r2SCAN run on orthorhombic CaGa4O7 (Pmn2_1, No. 31) finished: elastic constant (C44) = 5.8 GPa, elastic constant (C55) = 9.6 GPa, elastic constant (C66) = 8.9 GPa
r2SCAN run on wurtz-kesterite Li2ZnSnS4 finished: elastic constant (C44) = 21.1 GPa, elastic constant (C55) = 19.4 GPa, elastic constant (C66) = 16.3 GPa, elastic constant (C15) = -0.2 GPa, elastic constant (C25) = -0.1 GPa, elastic constant (C35) = 0.4 GPa
r²SCAN and PBEsol run on Gd4Al4O11 (Pm) finished: elastic constant (C11) = 384 GPa, elastic constant (C12) = 134 GPa, elastic constant (C13) = 110 GPa, elastic constant (C22) = 284 GPa, elastic constant (C23) = 103 GPa, elastic constant (C33) = 300 GPa
r²SCAN+U+rVV10 and HSE06 run on trigonal InVSbF6 (P3, No. 143) finished: elastic constant (C11) = 69.6 GPa, elastic constant (C12) = 45.3 GPa, elastic constant (C13) = 13.9 GPa, elastic constant (C33) = 10.9 GPa, elastic constant (C44) = 15.1 GPa, elastic constant (C14) = -3.8 GPa
r2SCAN run on monoclinic CaSbF5 (Cc, No. 9) finished: elastic constant (C46) = -3.0 GPa
r2SCAN run on SrPdWO6 (P312) finished: elastic constant (C11) = 208 GPa, elastic constant (C12) = 106 GPa, elastic constant (C13) = 66.2 GPa, elastic constant (C33) = 106 GPa, elastic constant (C44) = 40.4 GPa, elastic constant (C15) = -13.7 GPa
r²SCAN+rVV10 and r²SCAN run on CsSmSiS4 (P212121) finished: elastic constant (C44) = 12.0 GPa, elastic constant (C55) = 7.8 GPa, elastic constant (C66) = 15.8 GPa
r2SCAN run on tetragonal perovskite TiSnO3 finished: elastic constant (C11) = 190 GPa, elastic constant (C12) = 89.7 GPa, elastic constant (C13) = 51.2 GPa, elastic constant (C33) = 57.7 GPa, elastic constant (C44) = 26.6 GPa, elastic constant (C66) = 105 GPa
r2SCAN run on čejkaite (tetrasodium uranyl tricarbonate) (Cc, No. 9) finished: elastic constant (C44) = 11.1 GPa, elastic constant (C55) = 13.6 GPa, elastic constant (C66) = 32.8 GPa, elastic constant (C15) = -3.6 GPa, elastic constant (C25) = -4.0 GPa, elastic constant (C35) = -6.1 GPa
r2SCAN run on orthorhombic LiNdTi2O6 (Pmc2_1, No. 26) finished: elastic constant (C44) = 47.9 GPa, elastic constant (C55) = 88.7 GPa, elastic constant (C66) = 88.9 GPa
r²SCAN+U and HSE06 run on stillwellite (CeSiBO5) (P3_1, No. 144) finished: elastic constant (C11) = 245 GPa, elastic constant (C12) = 91.9 GPa, elastic constant (C13) = 116 GPa, elastic constant (C33) = 279 GPa, elastic constant (C44) = 72.5 GPa, elastic constant (C14) = -3.8 GPa
r²SCAN+rVV10 and r²SCAN run on CdS (R3m) finished: elastic constant (C11) = 85.6 GPa, elastic constant (C12) = 55.3 GPa, elastic constant (C13) = 47.9 GPa, elastic constant (C33) = 94.6 GPa, elastic constant (C44) = 13.7 GPa, elastic constant (C14) = 1.5 GPa
r²SCAN+U and HSE06 run on MnFe3Te4 (Cm) finished: elastic constant (C11) = 40.7 GPa, elastic constant (C12) = 9.4 GPa, elastic constant (C13) = 14.9 GPa, elastic constant (C22) = 42.4 GPa, elastic constant (C23) = 15.0 GPa, elastic constant (C33) = 43.0 GPa
r2SCAN run on monoclinic SbO2F (Cc, No. 9) finished: elastic constant (C11) = 152 GPa, elastic constant (C12) = -10.4 GPa, elastic constant (C13) = 68.0 GPa, elastic constant (C22) = 135 GPa, elastic constant (C23) = 63.2 GPa, elastic constant (C33) = 199 GPa
r²SCAN+U and HSE06 run on rhombohedral FeIn2AlO6 (R3, No. 146) finished: elastic constant (C11) = 360 GPa, elastic constant (C12) = 164 GPa, elastic constant (C13) = 109 GPa, elastic constant (C33) = 255 GPa, elastic constant (C44) = 83.4 GPa, elastic constant (C14) = 14.6 GPa
r²SCAN+U and HSE06 run on rhombohedral Mg2FeSbO6 (R3, No. 146) finished: elastic constant (C11) = 320 GPa, elastic constant (C12) = 126 GPa, elastic constant (C13) = 107 GPa, elastic constant (C33) = 296 GPa, elastic constant (C44) = 94.6 GPa, elastic constant (C14) = 8.7 GPa